Within TPSS, In4Al2P3SbAs2 (space group R3) (remark: doubtful: it includes the strain energy of another functional's geometry) is found to have an energy of mixing from In4Al2P3As3 and In4Al2P3Sb3 in the R3 structure of 5.359 meV/atom. Within N12, substitutional Mg on the Ag site in Y2Pd5Ag (space group I4/mmm, no. 139) (1 out of 4) (remark: doubtful) is found to have a density of states within about 0.4 eV of the Fermi level of 0.160 states/eV per atom. Substitutional Zn on the Al site (site 3 of 3) in Ga4Al3P4As3 (space group R3m, no. 160) (1 out of 9) was studied in r²SCAN, where its lattice constant a equals 3.916 Å, its lattice constant c equals 67.50 Å, its mean distance from the doped site to its 4 nearest neighbours equals 2.421 Å and its change in volume per atom equals -0.196 %. Hf6FeTe2 (space group P31m, no. 157) was studied in vdW-DF3-opt2, where its density of states within about 0.4 eV of the Fermi level equals 0.723 states/eV per atom. Ta2W9Mo (space group P-3m1, no. 164) was studied in HSE06, where its density of states within about 0.4 eV of the Fermi level equals 0.314 states/eV per atom. Within GGA-PBEsol, a neutral native Nb interstitial in Nb10Si7 (space group P-31m, no. 162) (cell size N_atoms = 34) (remark: doubtful: the average over energy may be far from the value at the Fermi level itself, and can even change the other way) is found to have a density of states within about 0.4 eV of the Fermi level of 0.514 states/eV per atom. Within SOGGA, the YScCu(110) surface (space group I4mm, no. 107) (11.7 Å thick layer) is found to have a work function of 3.1 eV. the LaRuSn3(100) surface (space group I4mm, no. 107) (7.1 Å thick layer) was studied in optPBE-vdW, where its density of states within about 0.2 eV of the Fermi level equals 0.776 states/eV per atom. Within GGA-PBEsol, a neutral native Si interstitial in NpSi2 (space group C2/c, no. 15) (cell size N_atoms = 24) is found to have a density of states within about 0.4 eV of the Fermi level of 1.733 states/eV per atom, a spin polarisation near the Fermi level of 3.29 %, a net spin moment of the cell of 0.653 μB and a largest spin moment on one atom of 3.337 μB. H4NBr phase III was studied in rev-vdW-DF2, where its formation energy equals -0.6 eV per atom. In the lab, H4NBr (solid, Pm-3m) shows a formation enthalpy of -64.57 kcal/mol (298 K). the Fe2IrAl3(110) surface (space group P4/mmm, no. 123) (4.1 Å thick layer) was studied in r²SCAN, where its net magnetic moment equals 0.8 μB per atom. Within HSE06, the Ca3CuIn3Si2(10-10) surface (space group P-62m, no. 189) (12.5 Å thick layer) (remark: doubtful: it includes the strain energy of another functional's geometry) is found to have a surface energy of 0.9 J/m². Within vdW-DF3-opt1, substitutional Se on the Te site (site 2 of 2) in RbScTe2 (space group R3m, no. 160) (1 out of 14) is found to have a theoretical widest gap near the Fermi level of 0.959 eV and a theoretical gap between filled and empty levels of 0.959 eV. the Mg4Co(001) surface (space group C2/c, no. 15) (15.6 Å thick layer) was studied in GGA-PBEsol, where its density of states within about 0.2 eV of the Fermi level equals 0.555 states/eV per atom, its spin polarisation near the Fermi level equals -18.69 % and its largest spin moment on one atom equals 1.061 μB. The (10-10) surface of Rh2Pd7 (space group P-31m) (8.2 Å film) was studied in GGA-PBEsol, where its surface energy equals 2.2 J/m². Within PBEsol+D3(BJ), Cd4STe3 (space group Pmn2_1, no. 31) (remark: doubtful: it includes the strain energy of another functional's geometry) is found to have a formation energy of -0.3 eV per atom. The (001) surface of KScTi2O6 (space group C2/c) (11.7 Å film) was studied in EV93, where its theoretical band gap equals 3.3 eV. the Rb2PdPtO4(010) surface (space group Amm2, no. 38) (7.3 Å thick layer) was studied in GGA-PBEsol, where its work function equals 3.7 eV. Within r²SCAN, a neutral Se vacancy (next to 2 Cd and 4 Sn) in Cd3SnSe4 (space group P4/mmm) (32-atom cell) is found to have a mean outward shift of the defect site's first shell of neighbours of -0.157 Å and a largest shift of a host atom of 0.817 Å. Within GGA-PBEsol, Ti3VS8 (space group Immm, no. 71) (remark: doubtful: the cell and its end members may not have kept one structure) is found to have an energy of mixing from TiS2 and VS2 in the P42/mnm structure of 13.51 meV/atom. the Co7Ga3(010) surface (space group C2/m, no. 12) (8.1 Å thick layer) was studied in GGA-PBEsol, where its surface energy equals 2.0 J/m². A neutral Al-on-Pt antisite defect in RhPtNiAl3 (space group P4mm, no. 99) (cell size N_atoms = 24) was studied in r²SCAN, where its density of states within about 0.4 eV of the Fermi level equals 0.337 states/eV per atom. Within HSE06, substitutional Ga on the Li site in Li2BaMg2Si2 (space group R-3m, no. 166) (1 out of 14) is found to have a density of states within about 0.4 eV of the Fermi level of 0.083 states/eV per atom. Within GGA-PBEsol, a neutral O vacancy (next to 1 Fe and 1 Ta) in K3Ta2FeO9 (space group P-3m1, no. 164) (cell size N_atoms = 30) is found to have a density of states within about 0.4 eV of the Fermi level of 0.138 states/eV per atom, a spin polarisation near the Fermi level of -83.41 %, a net spin moment of the cell of 6 μB and a largest spin moment on one atom of 2.767 μB. Within PET-OMat-S (machine-learned potential), TaNbCrFe (space group P4mm, no. 99) (remark: without LO-TO splitting) is found to have a highest zone-center phonon frequency of 280 cm⁻¹. Mg7PbGe4 (space group Imm2) (middle pair) was studied in HSE06 (remark: doubtful: it includes the strain energy of another functional's geometry), where its interaction energy of the pair (negative for attraction) equals -0.588 eV. Within PET-OMAD-S (machine-learned potential), Ba6MoW3O18 (space group R3) is found to have a shear modulus (Hill average) of 26.81 GPa, a Young's modulus (Hill average) of 71.77 GPa, a highest zone-centre vibration of the computed cell of 843.2 cm⁻¹, an energy of mixing from Ba3W2O9 and Ba3Mo2O9 in the R-3c structure of -0.460 meV/atom, a Poisson's ratio (Hill average) of 0.339 and a longitudinal speed of sound in a polycrystal of 3.914 km/s. Within rev-vdW-DF2, substitutional P on the Te site in V3Te2 (space group I4/mmm, no. 139) (1 out of 10) is found to have a density of states within about 0.4 eV of the Fermi level of 0.763 states/eV per atom. Within r²SCAN+SOC, the HfIn2(010) surface (space group Cmmm, no. 65) (6.7 Å thick layer) (remark: doubtful: it includes the strain energy of another functional's geometry) is found to have a surface energy of 1.2 J/m². Within r²SCAN, the Ba4MgIn(110) surface (space group P4/mmm, no. 123) (6.0 Å thick layer) (remark: doubtful) is found to have a density of states within about 0.2 eV of the Fermi level of 1.146 states/eV per atom. the BaH2TeO2F4(100) surface (space group Pmn2_1, no. 31) (8.2 Å thick layer) was studied in HISS, where its ionization potential equals 8.5 eV. Within r²SCAN, Cd3Y3PtCu2 (space group P-62m, no. 189) is found to have a reflectance at 589 nm of 58.46 %, a refractive index at 589 nm of 2.257, an extinction coefficient at 589 nm of 3.336, a refractive index at 193 nm of 1.158 and an extinction coefficient at 193 nm of 1.710.